Computed values

## Zr0.72Hf0.14Al0.07Ba0.07O1.9 glass
r²SCAN results
remark: a learned potential made the glass
static dielectric constant: 21.729

## Se0.81Ga0.19 glass
r2SCAN+rVV10 results
remark: a learned potential made the glass; its conductivities tend to be high
Cahill-Pohl minimum thermal conductivity at 300 K: 0.28 W/(m K)
Cahill-Pohl minimum thermal conductivity at high temperature: 0.28 W/(m K)
longitudinal speed of sound: 2.31 km/s
transverse speed of sound: 1.25 km/s

## Zr0.5Hf0.25Y0.25O1.88 glass
r2SCAN+rVV10 results
remark: a learned potential made the glass
electronic dielectric constant: 4.46
static dielectric constant: 22.0

## Si-N-C glass (32 at.% N and 24 at.% C, balance Si, 2.489 g/cc)
r2SCAN+rVV10 results
remark: a learned potential made the glass; this method failed its lab check; its conductivities tend to be low
Allen-Feldman thermal conductivity (100 K): 0.457 W/(m K)
Allen-Feldman thermal conductivity (150 K): 0.718 W/(m K)
Allen-Feldman thermal conductivity (200 K): 0.908 W/(m K)
Allen-Feldman thermal conductivity (250 K): 1.04 W/(m K)
Allen-Feldman thermal conductivity (400 K): 1.26 W/(m K)
Allen-Feldman thermal conductivity (500 K): 1.32 W/(m K)

## amorphous Ge32Si26Ti22Ta20 oxide
r2SCAN+rVV10 results
remark: a learned potential made the glass; this method failed its lab check; its conductivities tend to be low
Allen-Feldman thermal conductivity at 300 K: 0.674 W/(m K)
thermal diffusivity at 300 K: 0.336 mm²/s

## Sn0.64Ga0.27Mg0.09O1.78 glass
r2SCAN+rVV10 results
remark: a learned potential made the glass
harmonic heat capacity (500 K): 0.490 J/(g K)
harmonic heat capacity (600 K): 0.507 J/(g K)

## Se0.41Ge0.23As0.18Te0.18 glass
r2SCAN+rVV10 results
remark: a learned potential made the glass
harmonic heat capacity (100 K): 0.205 J/(g K)
harmonic heat capacity (150 K): 0.243 J/(g K)
harmonic heat capacity (200 K): 0.262 J/(g K)
harmonic heat capacity (250 K): 0.272 J/(g K)
harmonic heat capacity (300 K): 0.277 J/(g K)
harmonic heat capacity (400 K): 0.283 J/(g K)

## InGaSnOx glass (In:Ga:Sn = 61:29:10)
r2SCAN+rVV10 results
remark: a learned potential made the glass
Cahill-Pohl minimum thermal conductivity at 300 K: 0.92 W/(m K)
Cahill-Pohl minimum thermal conductivity at high temperature: 1.0 W/(m K)
longitudinal speed of sound: 5.02 km/s
transverse speed of sound: 2.56 km/s